Calculated properties

Within PBE+D3(BJ), an atomically thin sheet of ordered In$_{0.5}$Ga$_{0.5}$Se (parallel-stacked bilayer, Se on top of Se) is found to have an interlayer binding energy of the bilayer of 0.194 J/m².
An atomically thin sheet of indium selenide (InSe) (parallel-stacked bilayer, Se on top of Se) was studied in r2SCAN meta-GGA, where its EA equals 4.42 eV.
Within revPBE, zinc-blende GaSb in F-43m, #216 is found to have a B$_{0}$ of 43 GPa. Measurements on GaSb (F-43m) find a bulk modulus of 56 GPa (polycrystal, 298 K).
CrFeC2 in P-6m2 was studied in DFT (PBE), where its magnetic moment per atom equals 0.52 μ_B/atom.
ordered Cd$_{0.25}$Mg$_{0.75}$Se$_{0.5}$S$_{0.5}$ in Pm, #6 (superlattice with 2/2 periodicity) was studied in DFT (PBEsol), where its directional harmonic mean hole mass ⟨1/m$_{h}$*⟩⁻¹ equals 0.626 m_e.
Within DFT (PBE), the Ta-Ti-Nb-Re compound TaTiNb$_{2}$Re$_{4}$ in P2$_{1}$/m, #11 (superlattice with 2/2 periodicity) is found to have a computed VBM–CBM gap of 0.00 eV.
the Mn-Rh-Co compound Mn$_{2}$RhCo in Fm-3m, #225 was studied in DFT-LDA, where its N(E) within ~0.4 eV of E$_{F}$ equals 0.885 states/eV per atom, its spin polarization near the Fermi level equals 55.62 % and its largest local magnetic moment (spin contribution) equals 2.909 μ_B.
An atomically thin sheet of BSb (parallel-stacked bilayer, Sb on top of Sb) was studied in LDA+SOC (remark: doubtful), where its electron work function equals 4.57 eV.
copper silver aluminum selenide (CuAgAl$_{2}$Se$_{4}$) in I-4, #82 (superlattice with 1/1 periodicity) was studied in DFT (PBE), where its heat of formation equals -0.61 eV atom⁻¹.
A sheet of ScSbSeTe2 was studied in PET-OMAD-S+D3(BJ) (machine-learned potential), where its heat of formation equals -0.55 eV atom⁻¹.
Within DFT (PBE), In$_{4}$Ga$_{2}$Sb$_{3}$As$_{3}$ in Pmn2$_{1}$, #31 (superlattice with 2/2 periodicity) is found to have a heat of formation of -0.16 eV atom⁻¹.
BaSrZrSnO$_{6}$ in P4mm, #99 (superlattice with 1/1 periodicity) was studied in rigid-ion Morse (force field), where its mean atomic volume equals 14.2 A^3/atom.
Within WC, ordered SnPbSSe$_{0.5}$Te$_{0.5}$ in Pm, #6 (superlattice with 2/2 periodicity) (remark: doubtful: the gap is so narrow that the bands may be inverted) is found to have a directional harmonic mean hole mass ⟨1/m$_{h}$*⟩⁻¹ of 0.210 m_e.
Within DFT (PBEsol), CrFeTe2 in Pmma (1 + 1 superlattice) (remark: not the ground state) is found to have an average distance d$_{avg}$ from Fe to the 8 nearest atoms of 2.685 angstrom.
An atomically thin sheet of bismuth telluride (Bi$_{2}$Te$_{3}$) (2L, parallel, top-layer Te over bottom-layer Bi) was studied in PBE+D3(BJ), where its EA equals 4.32 eV.
Within DFT (PBEsol), Zr$_{2}$CN in P-3m1, #164 (superlattice with 1/1 periodicity) is found to have a computed VBM–CBM gap of 0.00 eV.
An atomically thin sheet of molybdenum sulfide (MoS$_{2}$) (2L, θ = 180°, S atop S) was studied in WC, where its computed VBM–CBM gap equals 1.52 eV.
Within PET-OMat-S (machine-learned potential), CoPtNi4Cu2 in P3m1 (1 + 1 superlattice) is found to have a heat of formation of 0.06 eV atom⁻¹.
A sheet of HfSe2 (two layers, parallel, Se over a deeper Se) was studied in DFT-LDA, where its EA equals 5.32 eV.
CaPbSn2F4I4 in P4mm (2 + 2 superlattice) was studied in rev-vdW-DF2, where its crystal density equals 5.798 g/cc, its mean NN distance equals 2.759 angstrom, its unit-cell parameter a equals 4.121 angstrom, its c-axis length equals 36.03 angstrom, its average distance d$_{avg}$ from Pb to the 4 nearest atoms equals 2.540 angstrom and its average distance d$_{avg}$ from Ca to the 4 nearest atoms equals 2.387 angstrom.
Within r2SCAN+D3(BJ), an atomically thin sheet of lead mercury telluride (PbHgTe$_{2}$) (bilayer, parallel stacking, Te above a hollow site) (remark: doubtful) is found to have an EA of 4.74 eV.
ordered Sn$_{0.5}$Ge$_{0.5}$S$_{0.25}$Se$_{0.25}$Te$_{0.5}$ in Pm, #6 (superlattice with 2/2 periodicity) was studied in GLLB-SC, where its directional harmonic mean hole mass ⟨1/m$_{h}$*⟩⁻¹ equals 0.236 m_e.
Within PET-MAD-S 1.6 (machine-learned potential), Zn$_{6}$SSe$_{5}$ in Cm, #8 is found to have a mean atomic volume of 22.2 A^3/atom.
Within SevenNet-0 (machine-learned potential), iron rhodium nitride (Fe$_{2}$Rh$_{2}$N) in P4/mmm, #123 is found to have an elastic stiffness coefficient c$_{44}$ of 25.07 GPa, a highest phonon frequency at q = 0 for the cell used in the calculation of 375.1 1/cm, a Poisson's ratio (Voigt–Reuss–Hill average) of 0.398, a polycrystalline longitudinal sound velocity of 5.956 km s⁻¹, a S-wave velocity of the polycrystalline material of 2.456 km s⁻¹ and a θ$_{D}$ from the mean sound velocity of 361.7 K.